First-principles data

1. VOBr [Pmmn], sheet, 2 layers: LDA density of states within about 0.2 eV of the Fermi level 0.825 states/eV per atom, spin polarisation near the Fermi level 100 %, largest spin moment on one atom 2.112 μB
2. ordered PbHf0.5Ti0.5O3 [I4/m]: MACE-MPA-0 (machine-learned potential) volume 13.4 Å³/atom
3. Ta4ZnSiC2 [P-6m2], neutral Ta_i defect, 32-atom supercell, referenced to the pure elements: PET-OMat-S (machine-learned potential) formation energy 0.62 eV
4. SbGa2AlP4 [C2]: rev-vdW-DF2 density of states within about 0.4 eV of the Fermi level 0.177 states/eV per atom
5. LuGaO3 [R3c]: PBE shear modulus (Hill average) 63.58 GPa, Young's modulus (Hill average) 165.2 GPa, elastic constant C11 279.6 GPa, elastic constant C12 143.0 GPa, elastic constant C13 74.72 GPa, elastic constant C33 163.3 GPa
6. TaTe2 [P63mc], sheet, 1 layer: PBE+D3(BJ) cleavage energy 0.68 J/m2
7. Ti3TaNbRu5 [Pm]: PBEsol formation energy -0.55 eV/atom
8. InGaTe5 [I-4]: PBEsol hole mass (harmonic mean over directions) 0.289 m_e, shear modulus (Hill average) 17.05 GPa, Young's modulus (Hill average) 40.26 GPa, highest zone-centre vibration of the computed cell 207.8 cm⁻¹, energy of mixing from Ga2Te5 and In2Te5 in the I4/m structure 4.807 meV/atom, Poisson's ratio (Hill average) 0.180